Formula  Space group  System  Functional  Electron affinity χ [eV]
Y3TaO7  Cmcm  (110) surface, ending in half a plane of O over 3 O, from the bulk band edges  r2SCAN meta-GGA  2.94
barium yttrium ruthenium oxide (Ba₃YRu₂O₉)  #194  (10-10) slab, half a layer of Ba₂Y₂ termination above O, from the bulk band edges  r2SCAN meta-GGA  1.60
barium silver antimonide (BaAgSb)  #194  (10-12) slab, AgSb termination above 2 Ba, from the bulk band edges  r2SCAN+rVV10  2.93
Cu₂HgGeTeS₃(110) surface  #8  half a layer of Hg termination above S, from the bulk band edges  r2SCAN meta-GGA  4.90
YSc₃(BO₃)₄(11-23) surface  #155  O termination above 2 O and B, from the bulk band edges  HSE06 hybrid DFT  1.32
CH3NH3AsO2·H2O  P21  (001) surface, ending in H (out of 3 H) over O, from the bulk band edges  r2SCAN+rVV10  1.21
Ba2SnTe2S2  P21/m  (100) surface, ending in Te over Te and Sn, from the bulk band edges  r2SCAN+rVV10  4.21
magnesium mercury telluride (Mg₂HgTe₃)  #9  (010) slab, MgHgTe₂ termination above Mg₂Te₂, from the bulk band edges  r2SCAN+rVV10  4.15